Compound & Space group & Case & Theory & Remark & Result \\
\hline
Hf2N6Ti3V & Cm & - & r2SCAN meta-GGA & - & density of states within about 0.4 eV of the Fermi level 0.388 states/eV per atom \\
MoReSn2S8 & P3m1 & +3% biaxial strain in the (0001) plane & PBE+D3(BJ) & - & density of states within about 0.4 eV of the Fermi level 0.222 states/eV per atom; energy relative to the unstrained cell 25.12 meV/atom; mean in-plane stress, positive in tension 6.510 GPa \\
ZrTiGe2Si2 & P2 & +1% biaxial strain in the (001) plane & RPBE & - & density of states within about 0.4 eV of the Fermi level 0.377 states/eV per atom \\
orthorhombic Ba2Cu3O7Y & - & (010) plane strained biaxially by -4.5% & DFT (PBEsol) & - & density of states within about 0.4 eV of the Fermi level 0.345 states/eV per atom; mean in-plane stress, positive in tension -11.54 GPa \\
HfTi3Si4 & Pmma & - & r2SCAN meta-GGA & - & density of states within about 0.4 eV of the Fermi level 0.502 states/eV per atom \\
Ni5S8 & C2/m & - & DFT (PBE) & - & density of states within about 0.4 eV of the Fermi level 0.580 states/eV per atom \\
CoMnSn4 & I422 & (110) plane strained biaxially by +0.75% & DFT (PBE) & doubtful & density of states within about 0.4 eV of the Fermi level 0.555 states/eV per atom; largest spin moment on one atom 2.676 μB; energy relative to the unstrained cell 1.146 meV/atom; mean in-plane stress, positive in tension 1.303 GPa \\
Al3B5As8 & Pm & at 6 GPa & rev-vdW-DF2 & - & density of states within about 0.4 eV of the Fermi level 0.188 states/eV per atom \\
As8Ge3Sn3 & R-3m & at a pressure of 1 GPa & r²SCAN+D3(BJ)-ATM & - & density of states within about 0.4 eV of the Fermi level 0.492 states/eV per atom \\
Hf2NbS8Zr & P-3m1 & (0001) plane strained biaxially by -2% & DFT (PBE) & - & density of states within about 0.4 eV of the Fermi level 0.199 states/eV per atom \\
BCoFe & Cm & +1.6% [010] uniaxial strain & DFT (PBEsol) & - & density of states within about 0.4 eV of the Fermi level 0.880 states/eV per atom; spin polarisation near the Fermi level -32.36 %; largest spin moment on one atom 1.971 μB; energy relative to the unstrained cell 1.962 meV/atom; uniaxial stress, positive in tension 4.430 GPa \\
Ge3Sc2Te6 & R3m & - & rVV10 & - & density of states within about 0.4 eV of the Fermi level 0.252 states/eV per atom \\
In4B4As3Sb5 & Pmm2 & - & optB88-vdW & - & density of states within about 0.4 eV of the Fermi level 0.160 states/eV per atom \\
Pd4Au3Ag2Sn3 & P-3m1 & - & r2SCAN meta-GGA & - & density of states within about 0.4 eV of the Fermi level 0.376 states/eV per atom \\
MoSi4Ti & P2/c & - & r2SCAN meta-GGA & - & density of states within about 0.4 eV of the Fermi level 0.365 states/eV per atom \\
HgNiO2 & R-3m & - & DFT-LDA & doubtful & density of states within about 0.4 eV of the Fermi level 0.442 states/eV per atom \\